At the SCAN level, SiH3F in P21/c (remark: doubtful: it includes the strain energy of another functional's geometry) shows an E_f of -0.8 eV/atom.
According to rVV10, C5H4Br2OS2 in C2/c, No. 15 (at 1 GPa) (remark: without LO-TO splitting) has a highest Γ-point phonon frequency of 3122 cm-1.